{"compound": "water-solvated cation C5H12NO2S⁺", "system": "singlet, protonated at amine N and carboxyl O; ligand, in any protonation state: L-methioninate", "method": "B3LYP-D4/C-PCM with no outer waters", "d(O–H) of the most positively charged hydrogen [Å]": 0.977, "zero-point energy [kJ/mol]": 471.0}
{"compound": "[Ti(C6H7O7)(OH)(H2O)3]²⁺ dissolved in water", "system": "distorted octahedral, singlet, ligand bound by 1 alcohol O and 1 carboxyl O, protonated at carboxyl O ×3; ligand, in any protonation state: citrate", "method": "B3LYP-D4/C-PCM with no outer waters", "d(O–H) of the most positively charged hydrogen [Å]": 0.973, "zero-point energy [kJ/mol]": 606.5, "CN of Ti": 6}
{"compound": "[MnCl3(H2O)2]− in water", "system": "trigonal bipyramidal, sextet", "method": "B3LYP-D4/C-PCM with no outer waters", "d(O–H) of the most positively charged hydrogen [Å]": 0.972, "zero-point energy [kJ/mol]": 130.8, "CN of Mn": 5}
{"compound": "aqueous [Cd(NO3)(OH)(H2O)4]", "system": "distorted octahedral, singlet, ligand bound by 1 O; ligand, in any protonation state: nitrate", "method": "B3LYP-D4/C-PCM with no outer waters", "d(O–H) of the most positively charged hydrogen [Å]": 0.971, "zero-point energy [kJ/mol]": 326.7, "CN of Cd": 6}
{"compound": "C2HF3O2(aq)", "system": "singlet, protonated at carboxyl O; ligand, in any protonation state: trifluoroacetate", "method": "B3LYP-D4/C-PCM with no outer waters", "d(O–H) of the most positively charged hydrogen [Å]": 0.979, "zero-point energy [kJ/mol]": 100.5}
{"compound": "[Co(C3H2O4)(OH)(H2O)3]− in water", "system": "octahedral, quartet, ligand bound by 2 carboxyl O; ligand, in any protonation state: malonate", "method": "B3LYP-D4/C-PCM with no outer waters", "d(O–H) of the most positively charged hydrogen [Å]": 0.971, "zero-point energy [kJ/mol]": 364.6, "CN of Co": 6}
{"compound": "aqueous [CuF3(OH)]²⁻", "system": "square planar, doublet", "method": "B3LYP-D4/C-PCM with no outer waters", "d(O–H) of the most positively charged hydrogen [Å]": 0.969, "zero-point energy [kJ/mol]": 44.4, "CN of Cu": 4}
{"compound": "[Pd(NH3)(H2O)3]²⁺ dissolved in water", "system": "singlet square-planar complex", "method": "B3LYP-D4/C-PCM with no outer waters", "d(O–H) of the most positively charged hydrogen [Å]": 0.975, "zero-point energy [kJ/mol]": 304.1, "CN of Pd": 4}
{"compound": "[Si(C3H2O4)(OH)3]− in water", "system": "trigonal bipyramidal, singlet, ligand bound by 2 carboxyl O; ligand, in any protonation state: malonate", "method": "B3LYP-D4/C-PCM with no outer waters", "d(O–H) of the most positively charged hydrogen [Å]": 0.968, "zero-point energy [kJ/mol]": 261.9, "CN of Si": 5}
{"compound": "[TiO(NO3)(OH)(H2O)3](aq)", "system": "distorted octahedral, singlet, ligand bound by 1 O; ligand, in any protonation state: nitrate", "method": "B3LYP-D4/C-PCM with no outer waters", "d(O–H) of the most positively charged hydrogen [Å]": 0.972, "zero-point energy [kJ/mol]": 277.7, "CN of Ti": 6}
{"compound": "[MoF3(OH)2(H2O)]− in water", "system": "distorted octahedral, triplet", "method": "B3LYP-D4/C-PCM with no outer waters", "d(O–H) of the most positively charged hydrogen [Å]": 0.971, "zero-point energy [kJ/mol]": 147.6, "CN of Mo": 6}
{"compound": "aqueous C7H5NO4", "system": "singlet, protonated at carboxyl O ×2; ligand, in any protonation state: dipicolinate", "method": "B3LYP-D4/C-PCM with no outer waters", "d(O–H) of the most positively charged hydrogen [Å]": 0.976, "zero-point energy [kJ/mol]": 309.1}
{"compound": "[In(NH2OH)(H2O)5]3+ in water", "system": "octahedral, singlet, ligand bound by 1 O on N, protonated at amine N; ligand, in any protonation state: hydroxylamine", "method": "B3LYP-D4/C-PCM with no outer waters", "d(O–H) of the most positively charged hydrogen [Å]": 0.974, "zero-point energy [kJ/mol]": 440.8, "CN of In": 6}
{"compound": "[Ti(C2O4)(OH)3(H2O)]− in water", "system": "distorted octahedral, singlet, ligand bound by 2 carboxyl O; ligand, in any protonation state: oxalate", "method": "B3LYP-D4/C-PCM with no outer waters", "d(O–H) of the most positively charged hydrogen [Å]": 0.971, "zero-point energy [kJ/mol]": 232.3, "CN of Ti": 6}
{"compound": "[B(HO2)(OH)3]− in water", "system": "tetrahedral, singlet, ligand bound by 1 O, protonated at O; ligand, in any protonation state: peroxide", "method": "B3LYP-D4/C-PCM with no outer waters", "d(O–H) of the most positively charged hydrogen [Å]": 0.975, "zero-point energy [kJ/mol]": 164.7, "CN of B": 4}
{"compound": "[MoF2(OH)2(H2O)2]− in water", "system": "quartet state, octahedral geometry", "method": "B3LYP-D4/C-PCM with no outer waters", "d(O–H) of the most positively charged hydrogen [Å]": 0.972, "zero-point energy [kJ/mol]": 200.7, "CN of Mo": 6}
{"compound": "[Ru(C6H5O7)(OH)(H2O)2]− in water", "system": "octahedral, doublet, ligand bound by 1 alcohol O and 2 carboxyl O, protonated at carboxyl O; ligand, in any protonation state: citrate", "method": "B3LYP-D4/C-PCM with no outer waters", "d(O–H) of the most positively charged hydrogen [Å]": 0.972, "zero-point energy [kJ/mol]": 478.9, "CN of Ru": 6}
{"compound": "[Ti(OH)2(H2O)4]⁺ cation in water", "system": "octahedral, spin multiplicity 2", "method": "B3LYP-D4/C-PCM with no outer waters", "d(O–H) of the most positively charged hydrogen [Å]": 0.971, "zero-point energy [kJ/mol]": 317.5, "CN of Ti": 6}
{"compound": "[NiCl4(H2O)2]2− in water", "system": "octahedrally coordinated, triplet spin state", "method": "B3LYP-D4/C-PCM with no outer waters", "remark": "a species may have a lower form", "d(O–H) of the most positively charged hydrogen [Å]": 0.973, "zero-point energy [kJ/mol]": 137.3, "CN of Ni": 6}
{"compound": "[Co(HPO4)(H2O)5](aq)", "system": "octahedral, quartet, ligand bound by 1 phosphoryl O, protonated at phosphoryl O; ligand, in any protonation state: phosphate", "method": "B3LYP-D4/C-PCM with no outer waters", "remark": "a structure keeps a stray imaginary mode", "d(O–H) of the most positively charged hydrogen [Å]": 0.971, "zero-point energy [kJ/mol]": 395.4, "CN of Co": 6}
{"compound": "[Co(C3H3O4)(H2O)5]⁺ cation in water", "system": "octahedral, quartet, ligand bound by 1 carboxyl O, protonated at carboxyl O; ligand, in any protonation state: malonate", "method": "B3LYP-D4/C-PCM with no outer waters", "d(O–H) of the most positively charged hydrogen [Å]": 0.971, "zero-point energy [kJ/mol]": 495.9, "CN of Co": 6}
{"compound": "water-solvated cation C2H6NO2⁺", "system": "singlet, protonated at amine N and carboxyl O; ligand, in any protonation state: glycinate", "method": "B3LYP-D4/C-PCM with no outer waters", "d(O–H) of the most positively charged hydrogen [Å]": 0.977, "zero-point energy [kJ/mol]": 246.4}
{"compound": "[WO3(H2SiO4)]2− in water", "system": "distorted trigonal bipyramidal, singlet, ligand bound by 2 O, protonated at O ×2; ligand, in any protonation state: silicate", "method": "B3LYP-D4/C-PCM with no outer waters", "d(O–H) of the most positively charged hydrogen [Å]": 0.968, "zero-point energy [kJ/mol]": 118.1, "CN of W": 5}
{"compound": "aqueous [Co(C3H4N2)(H2O)5]³⁺", "system": "octahedral, singlet, ligand bound by 1 ring N, protonated at ring N; ligand, in any protonation state: pyrazole", "method": "B3LYP-D4/C-PCM with no outer waters", "d(O–H) of the most positively charged hydrogen [Å]": 0.976, "zero-point energy [kJ/mol]": 540.9, "CN of Co": 6}
{"compound": "[Sb(NO3)(OH)2(H2O)2](aq)", "system": "distorted square pyramidal, singlet, ligand bound by 1 O; ligand, in any protonation state: nitrate", "method": "B3LYP-D4/C-PCM with no outer waters", "d(O–H) of the most positively charged hydrogen [Å]": 0.973, "zero-point energy [kJ/mol]": 232.4, "CN of Sb": 5}
{"compound": "[Al(C5H9NO2)(OH)(H2O)4]²⁺ dissolved in water", "system": "octahedral, singlet, ligand bound by 1 carboxyl O, protonated at amine N; ligand, in any protonation state: L-prolinate", "method": "B3LYP-D4/C-PCM with no outer waters", "d(O–H) of the most positively charged hydrogen [Å]": 0.972, "zero-point energy [kJ/mol]": 690.9, "CN of Al": 6}
{"compound": "[Ni(NH2O)(H2O)5]⁺ cation in water", "system": "octahedral, triplet, ligand bound by 1 amine N; ligand, in any protonation state: hydroxylamine", "method": "B3LYP-D4/C-PCM with no outer waters", "d(O–H) of the most positively charged hydrogen [Å]": 0.971, "zero-point energy [kJ/mol]": 407.4, "CN of Ni": 6}
{"compound": "[CrO2Cl2(OH)]− in water", "system": "five-coordinate TBP, S = 0", "method": "B3LYP-D4/C-PCM with no outer waters", "d(O–H) of the most positively charged hydrogen [Å]": 0.972, "zero-point energy [kJ/mol]": 58.1, "CN of Cr": 5}
{"compound": "[Ga(NO3)2(H2O)4]⁺ cation in water", "system": "octahedral, singlet, ligand bound by 2 O; ligand, in any protonation state: nitrate", "method": "B3LYP-D4/C-PCM with no outer waters", "d(O–H) of the most positively charged hydrogen [Å]": 0.974, "zero-point energy [kJ/mol]": 354.1, "CN of Ga": 6}
{"compound": "[VOCl2(OH)(H2O)]− in water", "system": "distorted trigonal bipyramidal, doublet", "method": "B3LYP-D4/C-PCM with no outer waters", "d(O–H) of the most positively charged hydrogen [Å]": 0.973, "zero-point energy [kJ/mol]": 113.7, "CN of V": 5}
{"compound": "[WO2(C2O4)(OH)(H2O)]− in water", "system": "distorted octahedral, singlet, ligand bound by 2 carboxyl O; ligand, in any protonation state: oxalate", "method": "B3LYP-D4/C-PCM with no outer waters", "d(O–H) of the most positively charged hydrogen [Å]": 0.971, "zero-point energy [kJ/mol]": 184.4, "CN of W": 6}
{"compound": "[Bi(H2O)8]3+ in water", "system": "square antiprismatic, spin multiplicity 1", "method": "B3LYP-D4/C-PCM with no outer waters", "d(O–H) of the most positively charged hydrogen [Å]": 0.972, "zero-point energy [kJ/mol]": 506.8, "Bi–L sym. str. harmonic freq. [cm^-1]": 307, "CN of Bi": 8}